Calculated properties

- KOsOCl4, cesium at the potassium position (Cs_K) in a sheet, substituted fraction x = 1/4: r2SCAN meta-GGA density of states within about 0.4 eV of the Fermi level 0.471 states/eV per atom, spin polarisation near the Fermi level -42.62 %, largest spin moment on one atom 0.299 μB